Calculated properties

Within r2SCAN-D4//ωB97X-D3(BJ), the neutral F-loss channel leading to rearranged CF3CHFCF2⁻ in gas-phase DEA to CF3CHFCF3 (parent molecule: 1,1,1,2,3,3,3-heptafluoropropane) (remark: not checked against measurements) is found to have a thermochemical threshold energy at 0 K of 2.39 eV.

Within DD-r2SCAN, a Zn-on-Ga antisite neighboring a Zn-on-Ga antisite in InGaZnO4 (indium gallium zinc oxide) (P2/m, No. 10) (with its cations ordered, in its lowest form at each charge) (remark: the supercell may bias an open shell's anisotropy; not checked against measurements) is found to have a slope of the formation energy with tensile biaxial strain in the (001) plane (charge -1, Fermi level at the valence band top) of -115 meV/% and a slope of the formation energy with tensile strain under uniaxial stress along [100] (charge -1, Fermi level at the valence band top) of -5 meV/%.

Within r2SCAN+rVV10, 6-atom Cu cluster on Cl-covered Si(100)-(2×1), each dimer atom bearing one Cl (lowest form found, unreacted with the surface) (remark: this method missed its lab check; an atom lies within the surface; a larger cell may hold a lower, longer shape; rests on an intact structure that is metastable against reacting with the surface) is found to have a binding energy per atom against isolated adatoms (positive if bound) of 0.65 eV, an energy to detach one atom as an isolated adatom of 0.58 eV, an energy per atom relative to the bulk metal of 1.27 eV, a binding energy per atom against free atoms (positive if bound) of 2.87 eV, an energy to split into adsorbed clusters of 4 and 2 atoms of 0.83 eV and an energy to split into adsorbed clusters of 3 and 3 atoms of 0.69 eV.

Within a mean-field microkinetic model on r2SCAN+rVV10//rev-vdW-DF2 (worse than guessing on published processes), Ru-on-Ru(0001) thermal ALD (precursor: Ru(acac)2(CO)2, first co-reactant: NH3, second co-reactant: H2) (doses: 10 Pa for 2 s then 100 Pa for 10 s then 100 Pa for 10 s, with 5 s purges, acac: acetylacetonate) (remark: this model missed its lab check; the model has no sink for the precursor's carbon, so any that stays limits growth) is found to have a lowest temperature of the ALD window (scanned from 50 to 400 °C) of 300 °C.